We ran MS-B86bl on a (100) slab of ScCoC2 (P4/nmm, #129) (t_film = 15.0 Å) and found that its workfunction is 3.7 eV.
When a (10-10) slab of LaPt2Ga (P6_3/mmc, #194) (t_film = 15.2 Å) is calculated with DFT-HSE06, the workfunction is 3.6 eV.
We ran MS-PBEl on BaIr2BAs (I4mm, #107) and found that its calculated VBM–CBM gap is 0.0 eV.
We ran MACE-MPA-0 (machine-learned potential) on a Sb-for-Nb substitution (site 2 of 2) in Nb3SnS6 (P6_322, #182) (1 out of 12) and found that its energy of substitution is 4.5 eV.
We ran r2SCAN+rVV10 on Sb substituting for Sn (next to 4 S and 2 Se) in HfSnS2Se2 (C2/m) (1 in 4) (remark: doubtful: the moment doesn't fit the electron count, so bands are partly filled on this k-mesh) and found that its M_tot per cell is 0.556 μ_B and its maximum site-projected spin moment is 0.088 μ_B.
We ran MS-PBEl on a (11-20) slab of SrHOBr (P6_3mc, #186) (t_film = 4.1 Å) (remark: doubtful: it includes the strain energy of another functional's geometry) and found that its surface energy σ is 0.3 J m⁻².
We ran DFT-HSE06 on BaAlGaB2O7 (R3, #146) (remark: doubtful: it includes the strain energy of another functional's geometry) and found that its ΔE_mix vs. R32 BaGa2B2O7 and R32 BaAl2B2O7 is -1.759 meV per atom.
We ran DFT-HSE06 on a Bi-for-Se substitution (site 1 of 2) in Cu3PSSe3 (Cm, #8) (1 out of 12) and found that its energy of substitution is 1.9 eV.
We ran DFT-HSE06 on the (100) surface of CaRu2As2 (I4/mmm) (8.3 Å film) and found that its density of states within about 0.2 eV of the Fermi energy is 0.290 states/eV per atom.
We ran SG4 on a thin (010)-oriented layer of IrRh2In3 (~13 Å thick ({110} of the parent cubic lattice), outermost In replaced by Ga) and found that its workfunction is 4.7 eV.
When V2Ir3Pt3 (P-6m2, #187) is calculated with DFT-PBEsol, the density of states within about 0.4 eV of the Fermi energy is 0.851 states/eV per atom.
When the (11-20) surface of NaLi4NBr2 (R-3m) (9.5 Å film) is calculated with DFT-HSE06, the calculated direct band gap is 2.135 eV.
When a neutral vacancy on the Fe sublattice in Cu2FeSnS4 (P-42m, #111) (32-site supercell) is calculated with HSEsol, the M_tot per cell is 5.525 μ_B and the maximum site-projected spin moment is 3.782 μ_B.
We ran SevenNet-0+D3(BJ) (machine-learned potential) on a neutral vacancy on the Cd sublattice in Mg2CdSn3O6 (Cm, #8) (relative to the pure elements, supercell of 48 atoms) and found that its ΔEf is 2.1 eV.
We ran TASK on the (100) surface of GeO2 (Pna21) (5.2 Å film) and found that its VBM depth below vacuum is 8.6 eV.
When a (10-10) slab of Ca2Pd (P-62m, #189) (t_film = 13.6 Å) is calculated with r2SCAN+SOC (remark: doubtful: it includes the strain energy of another functional's geometry), the surface energy σ is 0.5 J m⁻².
We ran HSEsol on a (010) slab of Na2PtS2 (Immm, #71) (t_film = 9.9 Å) and found that its CBM depth below vacuum is 4.6 eV.
When a Zn-for-Fe substitution in FeAl3Si2 (Pbcn, #60) (with 12.5% zinc) is calculated with HSEsol, the density of states within about 0.4 eV of the Fermi energy is 0.195 states/eV per atom.
When Co7Pd4Ni5 (Pmm2, #25) is calculated with DFT-PBEsol, the density of states within about 0.4 eV of the Fermi energy is 1.138 states/eV per atom, the spin polarisation in the vicinity of the Fermi level is -68.90 % and the maximum site-projected spin moment is 1.855 μ_B.
We ran DFT-HSE06 on a (100) slab of ZrNbGa (I4/mmm, #139) (t_film = 7.6 Å) (remark: doubtful: it includes the strain energy of another functional's geometry) and found that its surface energy σ is 2.2 J m⁻².
We ran DFT-PBEsol on V substituting for Ti in Ba2ZrTiO6 (Fm-3m) (1 in 4) and found that its M_tot per cell is 1 μ_B and its maximum site-projected spin moment is 0.725 μ_B.
We ran DFT-r2SCAN on Si substituting for B in Ba2SrB2O6 (R-3m) (1 in 8) and found that its M_tot per cell is 1 μ_B and its maximum site-projected spin moment is 0.075 μ_B.
We ran r2SCAN+SOC on MgHfCuZn (F-43m, #216) (remark: doubtful: it includes the strain energy of another functional's geometry) and found that its heat of formation is -0.2 eV atom⁻¹.
When a Sn-for-Si substitution (site 1 of 3) in PtNi2Si3 (R3m, #160) (1 out of 12) is calculated with DFT (LDA) (remark: doubtful: it includes the strain energy of another functional's geometry), the energy of substitution is 0.4 eV.
We ran DFT (LDA) on a neutral Ga vacancy in SrAg3Ga (I4mm) (25-atom cell, from the pure elements) (remark: doubtful: it includes the strain energy of another functional's geometry) and found that its ΔEf is 0.6 eV.
We ran DFT-PBEsol on InGaAl4N2P4 (Cm, #8) and found that its calculated VBM–CBM gap is 0.6 eV.
When Ti substituting for Al in Al4P3As (I-42m) (1 in 16) is calculated with DSH, the M_tot per cell is 1 μ_B and the maximum site-projected spin moment is 0.867 μ_B.
We ran DFT (LDA) on H2FePO5 (C2/c, #15) (remark: not the ground state) and found that its calculated E_LUMO − E_HOMO is 0.174 eV.
We ran PBEsol+D3 on a (11-20) slab of Na5HCl4 (R-3m, #166) (t_film = 5.8 Å) (remark: doubtful: it includes the strain energy of another functional's geometry) and found that its surface energy σ is 0.6 J m⁻².
When HfFe2Ni3 (Imm2, #44) is calculated with PBEsol+SOC, the density of states within about 0.4 eV of the Fermi energy is 0.983 states/eV per atom, the maximum site-projected spin moment is 2.219 μ_B and the maximum magnitude of the site-projected orbital moment is 0.055 μ_B.
When MgHf2C (R-3m) is calculated with DFT-PBEsol, the C13 is 34.89 GPa, the C33 is 171.5 GPa, the C44 is 23.18 GPa, the Poisson's ratio (Voigt–Reuss–Hill average) is 0.318, the polycrystalline longitudinal sound velocity is 4.113 km s⁻¹ and the shear sound speed (polycrystalline) is 2.125 km s⁻¹.
We ran DFT-PBEsol on a Cu-for-Pd substitution in Sr2PdNiAs4 (Pm, #6) (1 out of 4) and found that its density of states within about 0.4 eV of the Fermi energy is 0.407 states/eV per atom.